Simulation summary

- monoclinic tin germanide (Sn2Ge3) (C2/m): HSE06 density of states N(E) averaged over approximately E_F ± 0.4 eV 0.049 states/eV per atom
- tetragonal lanthanum gallium antimonide (La2GaSb4) (P-4m2): PBEsol density of states N(E) averaged over approximately E_F ± 0.4 eV 0.322 states/eV per atom